First-principles data

## Ga3In3As2Sb4 (No. 25), Ga-site Zn (site 1 of 3), substituted fraction x = 1/6
mBEEF results
theoretical highest occupied to lowest unoccupied eigenvalue gap: 0.000 eV

## MnIn2TeO8 (No. 65)
r²SCAN+rVV10 results
ΔHf: -1.66 eV atom⁻¹

## AlZr4(110) surface (No. 87), 9.9 Å thick layer
HSE06 results
remark: doubtful: it includes the strain energy of another functional's geometry
surface formation energy: 2.08 J/m^2

## AlCd2AgS4 (No. 121)
HSE06 results
ΔHf: -0.85 eV atom⁻¹

## WYN3 (No. 161), N-site Se, substituted fraction x = 1/24
LDA results
remark: doubtful
net spin magnetisation per cell: 0.489 μ_B
largest local spin magnetic moment μ_spin: 0.143 μ_B

## Ga6PAs5 (No. 157), neutral vacant As site (site 1 of 2), supercell of 36 atoms
PBEsol results
remark: doubtful
net spin magnetisation per cell: 0.241 μ_B
largest local spin magnetic moment μ_spin: 0.021 μ_B

## GaAlCo12Ta2 (No. 139)
SevenNet-0 (machine-learned potential) results
ΔHf: -0.22 eV atom⁻¹

## Zn3Sc4Si(10-10) surface (No. 166), 6.7 Å thick layer
PBEsol results
work function Φ: 3.58 eV

## GaIr2YSi(100) surface (No. 129), 10.2 Å thick layer
PBEsol results
work function Φ: 4.25 eV

## Sn2V, thin (0001)-oriented layer, approximately 7 Å thick
LDA results
work function Φ: 4.41 eV

## Sc4ZnS2 (P21/m)
r2SCAN results
DOS near EF (about ±0.4 eV): 0.612 states/eV per atom

## BaSi7P10 (No. 1), P-site Te (site 3 of 10), substituted fraction x = 1/20
r2SCAN results
cell parameter a: 6.235 Å
b: 8.152 Å
unit cell dimension c: 8.258 Å
⟨dNN⟩ (dopant site, 3-fold coordination): 2.589 Å
change in cell volume per atom: 1.511 %

## PbBiO2Cl (Cmcm), (110) surface, 5.1 Å film
HSE06 results
surface formation energy: 0.28 J/m^2

## CuSO4 (No. 112)
HSEsol results
largest local spin magnetic moment μ_spin: 0.808 μ_B
experiment: CuSO4 (CuSO4 type, Pnma): ordered moment 0.8 μB (for Cu, neutron diffraction)

## AlNi4Y2Si3 (No. 115), neutral antisite Al on the Si sublattice (4-fold site), 30-site supercell, all Δμ = 0 relative to the elemental phases
HSE06 results
remark: doubtful: it includes the strain energy of another functional's geometry
defect formation energy: 0.58 eV

## Ca2Sr2S3O (No. 44)
r2SCAN results
ΔHf: -2.49 eV atom⁻¹

## MnMoV2 (No. 225)
PBEsol results
cell parameter a: 5.884 Å
crystallographic density Dx: 8.242 g/cm3
mean nearest-neighbour (NN) spacing: 2.548 Å
smallest interatomic separation: 2.548 Å

## Cu2InGaO4 (Imm2)
GW (G₀W₀@r²SCAN) results
theoretical largest spacing between adjacent energy levels near the Fermi level: 1.881 eV
theoretical highest occupied to lowest unoccupied eigenvalue gap: 1.881 eV

## InAu2La3Mg3(10-10) surface (No. 189), 13.1 Å thick layer
PBEsol results
work function Φ: 2.90 eV

## Al3PdSc3Si2(10-10) surface (No. 189), 5.7 Å thick layer
r2SCAN results
mean nearest-neighbour (NN) spacing: 2.626 Å
vertical distance between the film's topmost and bottommost nuclei: 4.591 Å
smallest interatomic separation: 2.551 Å

## Mn2HfO3 (No. 190)
LDA results
remark: doubtful: it includes the strain energy of another functional's geometry
ΔHf: -1.96 eV atom⁻¹

## HfTi4N4 (I4/m)
PBEsol results
bulk modulus B0: 249 GPa

## Pd2MnO6 (No. 162), atomically thin sheet, 1-layer
r²SCAN+rVV10 results
effective mass of electrons: 1.10 m_e

## CrRbCl3 (No. 15), Cr-site Fe (site 2 of 2), substituted fraction x = 1/8
MACE-MPA-0 (machine-learned potential) results
remark: not the ground state
substitution energy E_sub: 0.67 eV

## Ru3TiSc2Si3(010) surface (No. 38), 11.6 Å thick layer
HSE12 results
theoretical Eg: 0.00 eV

## VTe2 (R3m), sheet, 1 layer
r²SCAN+D3(BJ)+SOC results
largest local spin magnetic moment μ_spin: 1.236 μ_B
maximum absolute m_orb over all atomic sites: 0.015 μ_B

## Cd8SeTe7 (Fmm2), Sb substituting for Te (site 1 of 3), 7.14% Sb
r2SCAN results
cell parameter a: 9.151 Å
b: 18.32 Å
unit cell dimension c: 13.10 Å
⟨dNN⟩ (dopant site, 4-fold coordination): 2.772 Å
change in cell volume per atom: -0.184 %

## PrTlTe2 (R-3m)
PBEsol results
cell parameter a: 4.481 Å
unit cell dimension c: 23.94 Å
crystallographic density Dx: 7.185 g/cm3
mean nearest-neighbour (NN) spacing: 3.205 Å
smallest interatomic separation: 3.139 Å
experiment: a = 4.59, c = 24.23 Å (α-NaFeO2 type), density 6.76 g/cm³ (α-NaFeO2 type, X-ray density)

## SnGeTe2 (C2), Bi substituting for Sn (site 2 of 3), 1 in 9
SG4 results
remark: doubtful: it includes the strain energy of another functional's geometry
substitution energy E_sub: 0.54 eV

## MgBaAsH(100) surface (No. 129), 11.0 Å thick layer
r2SCAN results
surface formation energy: 0.82 J/m^2

## ordered SnS0.5Se0.5 (No. 160), neutral antisite S on the Se sublattice, 28-site supercell, all Δμ = 0 relative to the elemental phases
rVV10 results
defect formation energy: -0.24 eV

## PtSbSe(010) surface (No. 31), 20.7 Å thick layer
r²SCAN+SOC results
remark: doubtful: it includes the strain energy of another functional's geometry
surface formation energy: 1.26 J/m^2